First-principles data

We ran RPBE on a (110) slab of lithium nitride hydride (Li4NH) [I41/a, tetragonal] (t_film = 6.8 Å) and found that its VBM depth below vacuum is 3.05 eV.
When a free-standing 2D crystal of Hf3Se5Te [R3, rhombohedral] (1-layer slab) is calculated with HSE06@PBE, the VBM depth below vacuum is 5.59 eV.
We ran PBE+D3(BJ) on a (11-20) slab of GaAlN2 [P3m1, trigonal] (t_film = 9.4 Å) and found that its VBM depth below vacuum is 5.82 eV.
When a free-standing 2D crystal of Ga4SeS3 [Cm, monoclinic] (3-layer) is calculated with r²SCAN+D3(BJ) (remark: doubtful), the VBM depth below vacuum is 5.98 eV.
When a free-standing 2D crystal of In2SeS [R3m, rhombohedral] (2-layer) is calculated with DFT (LDA) (remark: doubtful), the VBM depth below vacuum is 6.02 eV.
When a free-standing 2D crystal of Hg3AsSe3SI [P63mc, hexagonal] (3-layer) is calculated with HSE06@PBE (remark: doubtful), the VBM depth below vacuum is 5.30 eV.
When a (010) slab of SnGeO4 [Cmmm, orthorhombic] (t_film = 9.8 Å) is calculated with DFT-PBEsol, the VBM depth below vacuum is 7.20 eV.
We ran HSE06@PBE on a free-standing 2D crystal of As4Se3S3 (remark: doubtful) and found that its VBM depth below vacuum is 5.80 eV.